{"formula": "Cr-Co-Be compound CrCo6Be5", "sg": "Cmmm", "xc": "r2SCAN", "heat of formation [eV/atom]": -0.1}
{"formula": "Fe3Al2Si3O12", "sg": "Cc", "xc": "r²SCAN+U", "heat of formation [eV/atom]": -2.7, "measured": "Fe3Al2Si3O12 (almandine, Ia-3d): formation enthalpy = -5267 kJ/mol, or -2.7296 eV/atom (298 K)"}
{"formula": "Ba3Sr(O2)4", "sg": "P2/c", "xc": "r²SCAN+rVV10", "heat of formation [eV/atom]": -2.2}
{"formula": "NaCa11Mg32Rh16", "sg": "P4mm", "xc": "r2SCAN", "heat of formation [eV/atom]": -0.4}